HISS run on Si dangling bond backed by two Si and one O near the SiO₂/Si₀.₇₅Ge₀.₂₅(001) interface, with the Si₀.₇₅Ge₀.₂₅ strained to Si, 0.7 Å into the Si0.75Ge0.25 from interface 2, total charge +1, reaction: Si-H → bare Si + H in a nearby bond (remark: one path at one site in one model; the same calculation in HSE06 missed its lab check) finished: reverse energy barrier = 0.86 eV
r2SCAN+rVV10 run on otherwise H-covered Ge(001) with a (2×1) reconstruction, reaction Ge2H6(g) → GeH3* + GeH3* (dissociative adsorption; GeH3 goes to the Ge atom and GeH3 to the Si atom) at the two atoms of one dimer (bare Ge and bare Si), 2.56 nm² surface cell (remark: this method missed its lab check on barriers; other bonds change too; the product isn't quite the equation's) finished: barrier for the reverse reaction = 1.21 eV
HISS run on oxygen vacancy (V_O) close to the interface between amorphous Al₂O₃ and amorphous InGaZnO₄, 0.4 Å into the amorphous Al2O3 from interface 2, total charge +1, reaction: H in the O vacancy → the vacancy + H on a nearby anion (remark: one path at one site in one model; the products have a lower arrangement; not checked against measurements) finished: reverse energy barrier = 0.59 eV, reaction energy = 1.03 eV
r2SCAN+rVV10 run on otherwise clean GaAs(001)-c(4×4)β, reaction C2H5* → H* + C2H4(g) (β-hydride elimination; the group's β H atom goes to a surface As atom that is bonded to its site) at the two atoms of one dimer (As-C2H5 and bare As), at the center dimer of a dimer block, 1.28 nm² supercell (remark: not checked against measurements; a higher saddle may lie on the way; a lower path may exist; other bonds change too; the saddle covers only part of the step) finished: barrier for the back reaction of the adsorbed products = 0.35 eV
HSE06-D3(BJ)//r2SCAN+rVV10 run on clean Si(001)-2x1, rebonded SB-stepped, reaction SiH3CH3(g) → SiH2CH3* + H* (dissociative adsorption) at two neighbouring rebonded atoms at a step's foot (bare Si and bare Si), 4.73 nm² surface cell (remark: r2SCAN+rVV10 missed its lab check on barriers; a structure isn't fully relaxed; the steps were kept buckled, though a level form with spins is lower in some methods) finished: barrier for the reverse reaction = 2.09 eV
RPBE run on unsaturated Ge bond with Ge_2Si back-bonds near the SiO₂/Si₀.₂₅Ge₀.₇₅(001) interface, Si₀.₂₅Ge₀.₇₅ being strain-free, 0.5 Å into the Si0.25Ge0.75 from interface 2, total charge 0, reaction: Ge• + H2 → Ge-H + H (remark: one path at one site in one model; the released atom ends up bonded, not free; the same calculation in HSE06 missed its lab check) finished: reverse energy barrier = 0.76 eV
HISS run on an O vacancy near the interface of amorphous HfO2 on amorphous In2O3, 2.0 Å into the amorphous HfO2 from interface 1, total charge +1, reaction: H in the O vacancy → the vacancy + H on a nearby anion (remark: one path at one site in one model; the products have a lower arrangement; not checked against measurements) finished: reverse energy barrier = 1.14 eV, reaction energy = 0.60 eV
r2SCAN+rVV10 run on hydroxylated (101) face of α-cristobalite (SiO₂) bearing 4.9 Q³ silanols per nm², etch step (*O)3Zr(OH) + HF(g) + H2O(g) → (*O)3ZrF + H2O(g) + H2O(g) (HF replacing OH, with H2O as the proton's relay; Zr in place of the reacting Si atom), 1.63 nm² surface cell (remark: this method missed its lab check on barriers; a barrierless path may exist; a higher saddle may lie on the way; the saddle covers only a later part of the step; the saddle covers only part of the step; the saddle may be that of another motion) finished: transition-state energy relative to the adsorbed products = 0.04 eV
r²SCAN run on an O vacancy near the interface of orthorhombic Hf0.5Zr0.5O2(100) on amorphous Al2O3, 0.7 Å into the amorphous Al2O3 from interface 1, total charge +2, reaction: H in the O vacancy + H on a nearby anion → the vacancy + H2 (remark: one path at one site in one model; not checked against measurements) finished: reverse energy barrier = 0.20 eV
HSE06-D3(BJ)//r2SCAN+rVV10 run on Ge(110), with one H on each top Ge atom, etch step (*Ge)(*GeH)2GeH + HCl(g) → (*Ge)(*GeH)2GeCl + H2(g) (HCl replacing H), 1.36 nm² cell (remark: r2SCAN+rVV10 missed its lab check on barriers; a state may be no true minimum) finished: transition-state energy relative to the adsorbed products = 1.94 eV
RPBE run on Si3≡Si• dangling bond near the HfO₂/Si(001) interface, 0.7 Å into the Si from interface 2, the lower (001) face of Si against HfO2, total charge 0, reaction: Si-H → bare Si + H in a nearby bond (remark: one path at one site in one model; the products have a lower arrangement; the same calculation in HSE06 missed its lab check) finished: reverse energy barrier = 0.43 eV, reaction energy = 1.25 eV
r²SCAN run on As dangling bond with mixed Al/Ga/In back bonds (one of each) near the As-terminated In₀.₅Ga₀.₅As(001)/Al₂O₃ interface, 1.0 Å into the In0.5Ga0.5As from interface 2, the lower As-terminated (001) face of In0.5Ga0.5As against Al2O3, total charge 0, reaction: As-H + H2O → As-OH + H2 (remark: one path at one site in one model; an end point may not be fully relaxed; the end is hardly a minimum; more than one step, with one saddle converged; not checked against measurements) finished: reverse energy barrier = 0.02 eV